DFT results

bare (10-10) face of AlN, F atom (bonded to B) of intact adsorbed BF3, coverage 1.08 per nm² by r²SCAN+rVV10 (remark: at best metastable, as a reacted form is lower; a bond of the surface opens) => bond length F-B 1.33 Å, height above the adsorbate-free surface's top heavy atom 2.1 Å
germanium, B(Ge)–F(i) complex, at the measured lattice, charge 0, Cs symmetry by HSE06 => bond length F-B (at the defect, 64-site cell, one k-point) 1.473 Å